DFT results

GeSnSe4, sheet, +3.2% biaxial strain in its plane; LDA; calculated smallest direct gap: 0.454 eV
InBAl2P4 in Pm; PBEsol+SOC; calculated smallest direct gap: 0.657 eV
F2OPb2 in No. 12; HSE06@PBE; calculated smallest direct gap: 3.723 eV
ordered LiTa0.5Nb0.5O3 in No. 146, (0001) plane strained biaxially by +2.4%; PBEsol; calculated smallest direct gap: 3.999 eV
ordered AlTe0.5Se0.25S0.25 in No. 156, under 1 GPa; HSE06@PBE; calculated smallest direct gap: 1.897 eV
ordered Cd0.25Hg0.25Mg0.5Se in No. 25; HSE06@PBE; calculated smallest direct gap: 1.756 eV
zinc-blende ZnS in F-43m; HSE06@PBE; calculated smallest direct gap: 3.400 eV; vs measured: band gap = 3.54 eV (zincblende, 300 K, direct)
S5TeZn6 in No. 156; revPBE; calculated smallest direct gap: 0.251 eV